Simulation summary

Within DFT (r2SCAN), HfSi2O6 (C2) is found to have a harmonic average of the effective mass of holes over crystal directions of 3.514 m0.

Cu3TaAs2I2 (Cmm2) ((010) plane strained biaxially by +0.75%) was studied in DFT (PBE), where its harmonic average of the effective mass of holes over crystal directions equals 0.429 m0.

manganese(II) bromide (MnBr2) (C2/m) ((001) plane strained biaxially by +0.8%) was studied in rVV10 (remark: doubtful), where its harmonic average of the effective mass of holes over crystal directions equals 1.438 m0.

Within DFT (PBE), GaSbTe3 (Cc) (remark: doubtful) is found to have a harmonic average of the effective mass of holes over crystal directions of 0.909 m0.

ZrGeSi2O8 (C2/m) (at 4 GPa) was studied in MS2, where its harmonic average of the effective mass of holes over crystal directions equals 1.489 m0.

Within DFT (PBE), Ti2Pt2GeSi (R3m) is found to have a harmonic average of the effective mass of holes over crystal directions of 0.702 m0.

GeSiN2O (Cc) (+1.5% biaxial strain in the (001) plane) was studied in DFT (LDA), where its harmonic average of the effective mass of holes over crystal directions equals 2.981 m0.

elpasolite CLYC (Fm-3m) was studied in DFT (PBEsol) (remark: doubtful), where its harmonic average of the effective mass of holes over crystal directions equals 1.656 m0.

Rb4ZrSe4 (P-43m) ((110) plane strained biaxially by -2%) was studied in DFT (PBEsol) (remark: doubtful), where its harmonic average of the effective mass of holes over crystal directions equals 4.591 m0.

SnGe2Si3N8 (C2) ((001) plane strained biaxially by +2%) was studied in mBJ (remark: doubtful), where its harmonic average of the effective mass of holes over crystal directions equals 1.633 m0.

SnWO5 (Pmm2) was studied in DFT (PBE) (remark: doubtful), where its harmonic average of the effective mass of holes over crystal directions equals 1.792 m0.

Within DFT (PBEsol), SnSi3O8 (P1) (keeping the Si3GeO8 lattice) (remark: doubtful) is found to have a harmonic average of the effective mass of holes over crystal directions of 3.555 m0.